{"compound": "LiOH", "space_group": "R3m", "system": "-4.5% uniaxial strain along [0001], other dimensions held", "method": "DFT-r2SCAN", "lowest optical phonon at the zone centre (negative if imaginary) [cm⁻¹]": 381.3, "mean electronic relative permittivity": 2.452}